First-principles data

| formula | space group | case | method | result |
|---|---|---|---|---|
| SnPtS2Te2 | P2/m | +1.5% biaxial strain in the (001) plane | DFT-PBEsol | perpendicular strain ε⊥ along the (001) normal -1.004 % |
| MgO6Zn5 | C222 | [001] axis strained uniaxially by +1.5% | r2SCAN+rVV10 | hole effective mass (harmonic mean over directions) 0.642 m_e |